crystal	space group	system	experimental value	functional	remark	result
Rb2ZnAsH	P2_1/m	neutral V_H, 30-atom host supercell	-	r²SCAN	-	calculated widest gap in the density of states around E_F 0.620 eV; calculated occupied-unoccupied gap 0.613 eV
CsTlI4	P21/c	Cl substituting for I (3-fold site), 1 in 16	-	r²SCAN	-	a-axis lattice constant 7.542 Å; lattice parameter b 18.95 Å; unit-cell parameter c 8.618 Å; mean shortest interatomic distance from the doping site 2.499 Å; volume change per atom -0.411 %
Ta6PtSn	Pm-3	neutral Pt_Sn, 32-atom host supercell	-	vdW-DF-cx	-	mean density of states in a window of roughly ±0.4 eV centred on E_F 1.011 states/eV per atom
Ti2NAs	R3m	(11-20) face, film 7.8 angstroms in thickness	-	r²SCAN+D3(BJ)	-	mean density of states in a window of roughly ±0.2 eV centred on E_F 0.423 states/eV per atom
NaSrBi	-	(10-10) slab, ~7 Å thick, indexed on the ordered crystal's axes, outermost Sr replaced by Ba	-	GGA-PBEsol	-	nearest-neighbor distance averaged over all atoms 3.194 Å; thickness between the outermost atoms 6.074 Å; distance from a substituent to the closest unsubstituted atom of the slab 3.294 Å
CuGe3As4	Pmn2_1	(010) face, film 13.3 angstroms in thickness	-	HSE06	doubtful: it includes the strain energy of another functional's geometry	E_surf 0.55 J m-2
MgIn2SeSTe2	P1	-	-	PBE0-1/3	-	average volume per atom 31.5 A^3/atom
Ti4TaRu5	P4/mmm	(110) face, film 8.7 angstroms in thickness	-	HSE06	doubtful: it includes the strain energy of another functional's geometry	E_surf 2.83 J m-2
indium pyrosilicate	C2/m	B_Si, substituted fraction x = 1/8	-	r²SCAN+rVV10	-	total spin moment per cell 1 μ_B; maximum atom-resolved spin moment 0.553 μ_B
HgZn4Te5	Imm2	(100) surface, 8.7 Å film	-	r²SCAN	-	ionization potential (IP) 5.40 eV
Hf2S3Te	Pm	two-dimensional crystal, 1 ML	-	r²SCAN+rVV10	-	ionization potential (IP) 5.17 eV
zinc indium selenide	P-42m	-	ZnIn2Se4 (phase not stated): band gap 1.82 eV (single crystal, photoelectric measurements)	GGA-PBEsol	-	calculated E_g 0.88 eV
Sc2Zn2Al	P4/mbm	(100) face, film 10.1 angstroms in thickness	-	AM05	doubtful: it includes the strain energy of another functional's geometry	E_surf 1.74 J m-2
RbInP	C2/m	(010) face, film 10.4 angstroms in thickness	-	GGA-PBEsol	-	E_surf 0.51 J m-2
skutterudite ThPt4Ge12	-	neutral V_Ge, 34-atom supercell, elemental reference states	-	HSE06	doubtful: it includes the strain energy of another functional's geometry	defect formation energy 1.76 eV
Zr5Pb3S	P6_3/mcm	P_S, substituted fraction x = 1/4	-	GGA-PBEsol	-	substitution energy E_sub 0.50 eV
WTiMo2S8	Pmm2	Sb_Mo (site 2 of 2), substituted fraction x = 1/4	-	MS0	-	mean density of states in a window of roughly ±0.4 eV centred on E_F 0.242 states/eV per atom
HfTa4Nb5	P4/mmm	-	-	r²SCAN+D3(BJ)-ATM+SOC	doubtful: it includes the strain energy of another functional's geometry	formation energy 0.04 eV atom⁻¹
ZrAu6Ag	C2/m	-	-	LDA	-	mean density of states in a window of roughly ±0.4 eV centred on E_F 0.395 states/eV per atom
Li2SnF6	P42/mnm	(001) surface, 4.6 Å film	-	GGA-PBEsol	-	calculated E_g 5.57 eV
CsH2N	-	(110) film, about 10 Å thick (on the ordered crystal's own axes)	-	HSE12	-	ionization potential (IP) 3.79 eV
LaCuNiGe2	I-4m2	(100) face, film 4.2 angstroms in thickness	-	SG4	doubtful	mean density of states in a window of roughly ±0.2 eV centred on E_F 0.766 states/eV per atom
Ag3SnSe3	R-3	neutral Sn_Ag, 28-atom supercell, elemental reference states	-	r²SCAN	-	defect formation energy -0.29 eV
Nb4SnC2S	P-6m2	-	-	HISS	-	mean density of states in a window of roughly ±0.2 eV centred on E_F 0.325 states/eV per atom
ZrNiGe	P6_3mc	-	-	GGA-PBEsol	-	mean density of states in a window of roughly ±0.2 eV centred on E_F 0.268 states/eV per atom
Cs2TlCl5	I4mm	neutral V_Cs, 32-atom host supercell	-	r²SCAN	-	mean radial displacement of the defect's first coordination shell (positive outward) 0.121 Å; max. displacement of host atoms 0.151 Å
Ba2SrCa	F-43m	(110) surface, 16.6 Å film	-	HSE06	doubtful: it includes the strain energy of another functional's geometry	E_surf 0.35 J m-2
Cu2PdSiTe4	I-42m	neutral Si vacancy, 32-atom cell	-	r²SCAN	-	mean radial displacement of the defect's first coordination shell (positive outward) -0.097 Å; max. displacement of host atoms 0.127 Å
RuCo8	I4/mmm	-	-	MACE-MPA-0 (machine-learned potential)	-	average volume per atom 11.3 A^3/atom
SrLa3Zn2	P4/mmm	-	-	GGA-PBEsol	-	formation energy -0.13 eV atom⁻¹
MgZr2	C2/m	(10-11) surface, 8.2 Å film	-	r²SCAN+SOC	doubtful: it includes the strain energy of another functional's geometry	E_surf 1.47 J m-2
Sr2CaI6	C2/m	two-dimensional crystal, 2-layer	-	HSE06+D3	-	ionization potential (IP) 7.44 eV